Simulation summary

rhombohedral NiO (R-3m), +2.4% [0001] uniaxial strain by PBEsol (remark: doubtful: the k-points may have missed a band edge, or a crossing of bands) => CBM effective mass 0.90 m_0
Mg3Y2P4 (P-43m) by mBJ => CBM effective mass 0.51 m_0
cubic perovskite BaTiO3, -1% [111] uniaxial strain by PBE => CBM effective mass 0.59 m_0; vs measured: unstrained BaTiO3 (phase not stated): electron mass = 10 m_e (smallest effective mass, slightly oxygen-deficient)
rhombohedral TlGeI3 (R3m), -0.8% [0001] uniaxial strain by r2SCAN => CBM effective mass 0.32 m_0
monoclinic LuGa2AlO6 (Cm) by PBEsol+D3(BJ) => CBM effective mass 0.31 m_0
orthorhombic WMo3Se2Te6 (Imm2), under +1.5% shear between [001] and [100] by PBE => CBM effective mass 0.78 m_0
monoclinic Na3Li2Cl5 (C2/m) by r2SCAN => CBM effective mass 0.43 m_0
InP, +2% [111] uniaxial strain by PBEsol => CBM effective mass 0.04 m_0; vs measured: unstrained InP (F-43m): electron mass = 0.078 m_e (Γ valley)